Compound & Symmetry & Case & Theory & Greatest distance moved by any host atom [angstrom] \\
\hline
Al2Cu & P-3m1 & neutral H interstitial, under +2% of biaxial strain in the (0001) plane ({111} on the underlying cubic axes), 27-atom cell & GGA-PBEsol & 0.160 \\
ordered Mg₀.₂₅Cd₀.₂₅Zn₀.₅O & P3m1 & neutral point defect Mgᵢ, 32 atoms/cell & GGA-PBEsol & 1.285 \\
rock salt PbTe & - & neutral point defect Pbᵢ, 32 atoms/cell & GGA-PBEsol & 0.342 \\
In₂ScGaO₆ & R3 & neutral point defect Gaᵢ, 40 atoms/cell & GGA-PBEsol & 0.472 \\
PtZn₂ & Fm3̄m & neutral point defect Bᵢ, 24 atoms/cell & r²SCAN & 2.542 \\
CsKAg4Cl4IBr & Pm & neutral Li interstitial, 24-atom cell & GGA-PBEsol & 1.434 \\
orthorhombic BaTiO₃ & - & neutral point defect V_{O} (next to 1 Ti), 30 atoms/cell & GGA-PBE & 0.333 \\
K2PdC2 & P-3m1 & neutral H interstitial, 30-atom cell & GGA-PBE & 0.229 \\
ordered In₀.₂₅Ga₀.₂₅Al₀.₅N & Pm & neutral point defect Nᵢ, 32 atoms/cell & GGA-PBE & 0.763 \\
ordered WSe₀.₂₅Te₁.₇₅ & Cm & neutral point defect Oᵢ, 24 atoms/cell & r²SCAN+rVV10 & 0.091 \\
w-InN & - & neutral point defect Hᵢ, 36 atoms/cell & r²SCAN & 0.220 \\
Cu & Fm-3m & neutral Cu interstitial, 27-atom cell & GGA-PBEsol & 0.334 \\
SnPtS2Se2 & P-3m1 & neutral S interstitial, 24-atom cell & PBE+D3(BJ) & 0.483 \\
TaVN & P4/nmm & neutral point defect Nᵢ, 24 atoms/cell & r²SCAN & 0.311 \\
WSiC₂ & P6₃mc & neutral point defect Siᵢ, 32 atoms/cell & GGA-PBEsol & 0.711 \\
Laves phase KBi₂ & - & neutral point defect Biᵢ, 24 atoms/cell & GGA-PBE & 0.885 \\
In₆Al & C2/m & neutral point defect Inᵢ, 35 atoms/cell & GGA-PBE & 0.607 \\
HfTiN2 & P-6m2 & neutral B interstitial, 36-atom cell & GGA-PBE & 0.588 \\
Pd & Fm-3m & neutral Pd interstitial, 27-atom cell & GGA-PBE & 0.376 \\
ordered Hf₀.₂₅Zr₀.₇₅O₂ & I4̄2m & neutral point defect V_{O} (next to 1 Hf and 1 Zr), 24 atoms/cell & GGA-PBE & 0.219 \\
ordered Hf₀.₅Zr₀.₂₅Ti₀.₂₅O₂ & Pm & neutral point defect Hfᵢ, 24 atoms/cell & GGA-PBE & 1.649 \\
ordered Ge₁.₅Si₁.₅N₄ & P3 & neutral point defect Hᵢ, 28 atoms/cell & GGA-PBEsol & 0.364 \\
SrIn2P2 & P63/mmc & neutral Li interstitial, 30-atom cell & GGA-PBE & 0.113 \\
Pt5S2Se8 & P-3m1 & neutral Pt interstitial, 45-atom cell & PBE+D3(BJ) & 0.362 \\